Computed values

When ordered Mg0.5Cd0.5MoO4 (P2) is calculated with GGA-PBEsol, the electron effective mass m* is 1.77 mₑ.

When Ti3Y4O12 (R-3) is calculated with TM, the electron effective mass m* is 1.67 mₑ.

We ran HSE on NiBeMg5Se8 (Immm) (remark: doubtful) and found that its electron effective mass m* is 0.40 mₑ.

We ran r²SCAN on ordered Mg0.2Zn0.8S0.2Te0.8 (I-4m2) ([110] axis strained uniaxially by +1.5%) and found that its electron effective mass m* is 0.15 mₑ.

When CdSrNa2Sb2 (P-4m2) is calculated with GGA-PBEsol, the electron effective mass m* is 0.06 mₑ.

When Zr2SnSrO6 (R3) (P = 8 GPa) is calculated with r²SCAN, the electron effective mass m* is 0.75 mₑ.

We ran SCAN+rVV10 on C5N4 (R3c) (+6.75% shear strain between [1-100] and [11-20]) (remark: doubtful: the result may owe much to the strain of another method's geometry) and found that its electron effective mass m* is 2.40 mₑ.

When Al4ZnP4S (R3m) is calculated with GGA-PBEsol, the electron effective mass m* is 0.35 mₑ.

When CaSrTeO5 (Cm) is calculated with HSE, the electron effective mass m* is 0.59 mₑ.

We ran PBEsol+D3 on ordered Mg0.5Hg0.5Te (Pmn2_1) ([010] axis strained uniaxially by +1.5%) and found that its electron effective mass m* is 0.08 mₑ.

When AuLiRb2H6 (I4/mmm) (+1% [100] uniaxial strain, lateral dimensions fixed) is calculated with TASK (remark: doubtful), the electron effective mass m* is 1.33 mₑ.

When ordered Mg0.75Cd0.25F2 (Cmmm) (under biaxial strain of +3% in the (100) plane) is calculated with r²SCAN, the electron effective mass m* is 0.59 mₑ.

We ran PBEsol+D3(BJ) on I2Br (C2) ([100] axis strained uniaxially by +1%) and found that its electron effective mass m* is 0.70 mₑ.

We ran r²SCAN on Cu3TaS3Te (R3m) (-2% uniaxial strain along [1-100]) and found that its electron effective mass m* is 1.10 mₑ.

When C7H5Br2NO2 (P-1) ([001] axis strained uniaxially by -3%) is calculated with r2SCAN+D3(BJ) (remark: doubtful), the electron effective mass m* is 6.03 mₑ.

When Bi3SbO2S4 (Cm) (P = 6 GPa) is calculated with DFT-LDA, the electron effective mass m* is 0.25 mₑ.

We ran AM05 on AgScSe2 (P-3m1) (under biaxial strain of +2.25% in the (10-10) plane) and found that its electron effective mass m* is 0.43 mₑ.

We ran TASK on indium(II) selenide (InSe) (C2/m) (under biaxial strain of -1.5% in the (100) plane) and found that its electron effective mass m* is 0.27 mₑ. As measured, unstrained InSe (phase not stated) has an electron mass of 0.143 m_e.

When sodium trichloride (NaCl3) (R-3m) ([1-100] axis strained uniaxially by -1%) is calculated with HSE, the electron effective mass m* is 0.73 mₑ.

When MgCdHg2Te4 (I-42m) is calculated with MGGAC, the electron effective mass m* is 0.14 mₑ.

When ordered Cu2Cd0.5Hg0.5Cl4 (Amm2) (same cell size and shape as Cu4CdHgBr8) is calculated with DFT-LDA, the electron effective mass m* is 0.30 mₑ.

When C5FeO5 (C2/c) is calculated with r2SCAN+D3(BJ), the electron effective mass m* is 3.87 mₑ.

When Sn3Cl2Br4 (P-3m1) is calculated with TASK, the electron effective mass m* is 0.63 mₑ.

We ran r²SCAN on CaCdZn2O4 (P3m1) and found that its electron effective mass m* is 0.28 mₑ.

When tungsten(IV) selenide (WSe2) (P-6m2) (P = 2 GPa) is calculated with DFT-LDA, the electron effective mass m* is 0.46 mₑ.

When C10H18Br2N4S2Sn (P-1) ([010] axis strained uniaxially by -1.2%) is calculated with HISS (remark: doubtful: the cell's symmetry or starting geometry may have kept it from a lower structure), the electron effective mass m* is 2.58 mₑ.

We ran r2SCAN+rVV10 on NiGeO3 (R-3) (R-3 ordered phase, 62% dissimilar pairs) (remark: not the ground state) and found that its electron effective mass m* is 0.30 mₑ.

We ran GLLB-SC on WO3 (P4/nmm) (+2.25% shear strain between [100] and [001]) (remark: doubtful) and found that its electron effective mass m* is 0.37 mₑ. When unstrained WO3 (P21/c) is measured, the electron mass is 0.9 m_e (298 K, approximate value).

We ran rSCAN on B2 strontium monoxide (P = 20 GPa) and found that its electron effective mass m* is 0.46 mₑ. In experiments on SrO (Fm-3m) at ambient pressure, the electron mass is 0.77 m_e (polaron, Hall mobility).

When Mo2InCsO8 (P-3m1) is calculated with r²SCAN (remark: doubtful), the electron effective mass m* is 3.11 mₑ.

We ran mTASK on AlCd2AgS4 (Aem2) and found that its electron effective mass m* is 0.27 mₑ.

When Nb9AsO25 (P4/n) ([110] axis strained uniaxially by -3%) is calculated with r2SCAN+rVV10 (remark: doubtful), the electron effective mass m* is 1.30 mₑ.